DFT results

According to HSE06-D3(BJ)//r2SCAN+rVV10, the etch reaction 1/2 Al2O3(s) + 3 HCl(g) + 2 THF(g) → AlCl3(THF)2(g) + 1.5 H2O(g) of bulk Al2O3 (space group R-3c) (remark: only r2SCAN+rVV10 has a lab check's verdict) has an overall reaction energy per atom removed of -0.66 eV. According to ωB97M-V//r2SCAN+rVV10, the reaction Zr* + 4 F* + THF(g) → ZrF4(THF)(g) at the added Zr atom (originally bonded to 6 F) on β-phase ZrF4(100) with a single added ZrF4 unit (1.54 nm² surface cell) (remark: not checked against measurements) has an overall reaction energy per atom removed of 1.01 eV. At the RPBE//r2SCAN+rVV10 level, the reaction Hf* + 4 F* + 2 SiH4(g) → HfH2F2(g) + 2 SiH3F(g) at the added Hf atom (originally bonded to 6 F) on HfF4(100) + 1 HfF4 unit (1.52 nm² surface cell) (remark: r2SCAN+rVV10 missed its lab check on which materials etch) shows an overall reaction energy per atom removed of 2.10 eV. According to rev-vdW-DF2//r2SCAN+rVV10, the reaction Sn* + 4 F* + 2 CH3SH(g) → Sn vacancy + SnF2(SCH3)2(g) + 2 HF(g) at a top Sn atom (originally bonded to 6 F) on SnF4(001) (1.65 nm² surface cell) (remark: r2SCAN+rVV10 missed its lab check on which materials etch) has an overall reaction energy per atom removed of 2.66 eV.